DFT results

compound; symmetry; case; functional; DOS within ~0.4 eV of EF [states/eV per atom]
VMo4Si10; I4/mmm; -; optB88-vdW; 0.210
TaMo3S6Se2; P-6m2; P atom occupying a S lattice site (site 3 of 3), 1 out of 18; MVS; 0.261